Calculated properties

Au1 Br6 Cs2 Mn1 (I4/mmm), (1 0 0) surface plane, 15.4 Å film / HISS / calculated energy band gap: 1.57 eV
Ag1 K2 Se4 V1 (Fddd), (1 0 0) surface plane, 7.3 Å film / HSE06 / calculated energy band gap: 0.16 eV
Co1 Ge1 Ta1 (Pnma) / GGA-PBEsol / calculated energy band gap: 0.00 eV
Cu2 Fe1 Sc8 (C2/m), (1 1 0) surface plane, 13.4 Å film / HSE06 / calculated energy band gap: 0.00 eV
Li6S2Se (I4/mmm), (101) surface, 15.8 Å film / HSE06 / calculated energy band gap: 4.30 eV
Al2 Cu1 Sc3 (P4/mmm), (1 0 1) surface plane, 6.1 Å film / r²SCAN / calculated energy band gap: 0.00 eV
As2 Pb1 Sb2 Sn1 Zn2 (C2) / r²SCAN / calculated energy band gap: 0.00 eV
KNaHg2Br6 (R-3), (11-20) surface, 14.2 Å film / GGA-PBEsol / calculated energy band gap: 2.41 eV